Task: estimate the SevenNet-l3i5 (machine-learned potential) result for KFeSe2 [C2/c] (-1% biaxial strain in the (001) plane).
Answer: energy relative to the unstrained cell 0.536 meV/atom and mean in-plane stress, positive in tension -0.318 GPa

Q: What does PBE+D3(BJ) give for gray selenium (Se) (-1.5% uniaxial strain parallel to [11-20])?
A: The energy relative to the unstrained cell is 0.457 meV/atom and the uniaxial stress, positive in tension is -0.372 GPa.

Q: What does PET-MAD-S 1.6 (machine-learned potential) give for phoenicochroite (CrPb2O5) (ε = +1.6% along [100], all other strain components zero)?
A: The energy relative to the unstrained cell is 1.002 meV/atom and the uniaxial stress, positive in tension is 1.219 GPa.

Q: What does GFN1-xTB (tight binding) give for Ti4CN3 [R-3m, #166] (+3% biaxial strain parallel to (0001))?
A: The energy relative to the unstrained cell is 22.19 meV/atom and the mean in-plane stress, positive in tension is 11.26 GPa.

Q: What does PET-MAD-S 1.6 (machine-learned potential) give for ordered Ta0.5Nb0.5P2 [Cm, #8] (+1.2% uniaxial strain parallel to [100])?
A: The energy relative to the unstrained cell is 1.871 meV/atom and the uniaxial stress, positive in tension is 3.005 GPa.

Task: estimate the GGA-PBE result for α-CsPbCl3 (+0.8% biaxial strain parallel to (111)).
Answer: energy relative to the unstrained cell 0.350 meV/atom and mean in-plane stress, positive in tension 0.190 GPa

Q: What does rigid-ion Morse (force field) give for Mg6ZnO7 [C2/m, #12] (+1% (100) biaxial strain, out-of-plane dimension fixed)?
A: The energy relative to the unstrained cell is 2.390 meV/atom and the mean in-plane stress, positive in tension is 3.931 GPa.

Q: What does GFN1-xTB (tight binding) give for ordered Zr0.2Ti0.8N [I4/m, #87] (+2% (001) biaxial strain, out-of-plane dimension fixed)?
A: The energy relative to the unstrained cell is 13.43 meV/atom and the mean in-plane stress, positive in tension is 9.529 GPa.

Q: What does vdW-DF-cx give for wurtzite H4NF (sheared by +2.25% between the [1-100] and [0001] axes)?
A: The energy relative to the unstrained cell is 0.077 meV/atom and the shear stress is 0.105 GPa.

Q: What does CHGNet 0.3.0+D3(BJ) (machine-learned potential) give for PbSiC2 [R3m, #160] (-3% (0001) biaxial strain, out-of-plane dimension fixed)?
A: The energy relative to the unstrained cell is 25.09 meV/atom and the mean in-plane stress, positive in tension is -10.66 GPa.

Task: estimate the MACE-MPA-0 (machine-learned potential) result for inverse spinel CdIn2O4 [Imma, #74] (+1.5% biaxial strain parallel to (001)).
Answer: energy relative to the unstrained cell 2.620 meV/atom and mean in-plane stress, positive in tension 1.913 GPa

Q: What does SevenNet-l3i5 (machine-learned potential) give for PbSbS2Br [C2/m] (-1% uniaxial strain along [100])?
A: The energy relative to the unstrained cell is 0.275 meV/atom and the uniaxial stress, positive in tension is -0.294 GPa.